At the hybrid DFT (HSE06) level, tetragonal K₂TlPO₄ (I4̄2m) shows a computed direct gap E_g,dir of 4.740 eV.

According to DFT-PBEsol, TiSiC2 (P-4m2) (at 3 GPa) has a computed direct gap E_g,dir of 0.355 eV.

According to HSE06+D3(BJ), trigonal HfSnS₃Te (P3m1) (on the lattice of TiSnS3Te) has an electronic DOS in a window of about ±0.2 eV centered on the Fermi energy of 0.231 states/eV per atom.

According to DFT-PBEsol, trigonal AlGeO₃ (P3̄1m) has a harmonic mean of the directional hole effective masses of 0.648 m_e, a Hill shear modulus of 71.57 GPa, a Young's modulus E in the Hill approximation of 182.9 GPa, a C11 of 312.4 GPa and a C12 of 86.53 GPa.